First-principles data

| compound | case | method | remark | hydrogen binding energy with respect to interstitial H 3.5 Å into amorphous SiO₂ (positive = bound), Fermi level at the valence-band maximum of amorphous La₂O₃ [eV] |
|---|---|---|---|---|
| missing O atom with H added, near the boundary of amorphous La₂O₃ on amorphous SiO₂ | 0.3 Å into the amorphous SiO2 from interface 1 | HSE | one site in one model; the passivant doesn't stay bonded at the defect; includes a wider rearrangement of the stack; an unsure charge correction; its depth differs with its charge; not checked against measurements | -0.55 |